Computed values

We ran r2SCAN+rVV10 on NH2 adsorbed on AlN(0001), with NH2 on three in four of the top Al atoms and NH3 on the rest (coverage 1.00 per nm², intact) (remark: the slab has an unscreened polarization field) and found that its Bader net charge on the adsorbed molecule or its fragments is -0.06 e, its shift in the local vacuum level above the surface upon adsorption is -0.09 eV and its adsorbate magnetic moment, Hirshfeld spin analysis, magnitude is 0.90 μB.